DFT results

We ran LAK on r²SCAN geometries on a Ga atom (bonded to 4 O; 3.85 Å from the defect) at interstitial H (charge +1; as a hydroxyl; nearest metals Ga at 2.3 Å, Zn at 2.3 Å, Ga at 2.4 Å, Ga at 2.5 Å and In at 2.8 Å) in a-InGaZnO (In:Ga:Zn = 1:4:1) (remark: such values missed their lab check; a learned potential made the glass; the sign means little, as η is near 1) and found that its ⁷¹Ga C_Q is 17.5 MHz. When a Ga atom (bonded to 4 O at 1.82 to 1.91 Å) (the lower in coupling of 2 such) in a-InGaO (In:Ga = 1:2) (sample 3, generated by quenching, no defect introduced) is calculated with r²SCAN with semicore states (remark: such values missed their lab check; a learned potential made the glass), the ⁷¹Ga C_Q is -15.7 MHz.